| compound | symmetry | system | method | remark | result |
|---|---|---|---|---|---|
| HfZrO4 | Pc | Al on Zr's site next to W on Hf's site, an ordered alloy, in its lowest form at each charge | HSE06 hybrid DFT | the supercell may bias an open shell's anisotropy; its two charges lie on unlike sites or axes; it may have changed its form; not checked against measurements | transition level above the valence band top at a hydrostatic volume change of +1.5% (+1/0) 3.411 eV |
| cubic Y2O3 | Ia-3 | Al on Y's site next to F on O's site, in its lowest form at each charge | HSE06 hybrid DFT | the supercell may bias an open shell's anisotropy; its two charges lie on unlike sites or axes; a charge isn't stable at this strain; not checked against measurements | transition level above the valence band top at a hydrostatic volume change of +1.5% (0/-1) 4.929 eV; transition level above the valence band top at +2% biaxial strain in the (001) plane in the most favourable orientation (0/-1) 4.811 eV |